Computed values

HSE06 ΔSCF on r²SCAN+rVV10 geometries gives a C atom (bonded to 3 C) of intact adsorbed Pt(MeCp)Me3 on p(2×2) asymmetric-dimer reconstruction of clean Si(100) (adsorbate coverage of 0.85 per nm²) (remark: its lab check passed, but had no case like this; partly dissociated, with a bond stretched by over 18%; at best metastable, as a reacted form is lower; less sure, as electrons probably drifted into a level that the hole pulls down) a core-level C 1s binding energy (from the vacuum level of the adsorbate-free surface, calibrated to one measured line) of 289.58 eV.